Computed values

Crystal & System & Functional & Remark & Thermodynamic charge-state transition energy (+5/+4) measured from the valence band top of amorphous InGaZn4O7 [eV] \\
\hline
an O vacancy with added N near the interface of amorphous HfO2 on amorphous InGaZn4O7 & 2.7 Å into the amorphous InGaZn4O7 from interface 1 & TASK & one site in one model; the glass itself may hold the carrier; the passivant doesn't stay bonded at the defect; the defect moves or rebonds away from this site; includes a wider rearrangement of the stack; an unsure charge correction; its depth differs with its charge; the same calculation in HSE06 missed its lab check & 1.41 \\